Simulation summary

Formula; Symmetry; Method; Density of states at the Fermi level [per eV per atom]
Ru2MoGa; P4/mmm; r2SCAN meta-GGA; 0.57
ScInSn; Cmcm, no. 63; r2SCAN meta-GGA; 0.52
MoNiPd4; P2/m, no. 10; r2SCAN meta-GGA; 0.83
CaLa2YSe4; P2/m, no. 10; r2SCAN+rVV10; 0.46